## Mg$_3$Fe$_3$P$_4$O$_{16}$ in P1
r2SCAN+U results
elastic constant (C44): 38.9 GPa
elastic constant (C55): 33.0 GPa
elastic constant (C66): 30.1 GPa
elastic constant (C14): -0.5 GPa
elastic constant (C15): -1.7 GPa
elastic constant (C16): 4.3 GPa

## Os$_2$La in P6$_3$/mmc
r2SCAN results
colour CIELAB (L*): 83
colour CIELAB (a*): 1
colour CIELAB (b*): 4
colour CIELAB (C*): 4